Computed values

Tl2MnGe2O6 in Fdd2 was studied in PBE+U, where its calculated gap between filled and empty bands at the mesh's k-points, which can be wider than the band gap (0 if under 0.1 eV) equals 2.37 eV.
TaHfSi₄ in F222 was studied in PBE+SOC (remark: doubtful: it includes the strain energy of another functional's geometry), where its energy of formation equals -0.5 eV/atom.
cubic lead hafnate (under 12 GPa) was studied in GGA-PBEsol, where its lattice constant a equals 4.045 Å, its density equals 10.88 g/cm³, its mean distance to the nearest neighbour equals 2.190 Å, its shortest distance from O to its first shell of neighbours equals 2.022 Å, its longest distance from O to its first shell of neighbours equals 2.022 Å and its change in volume equals -5.692 %.
Within GGA-PBE, norsethite MgBaC₂O₆ in R-3m is found to have a hole mass (harmonic mean over directions) of 1.860 m_e.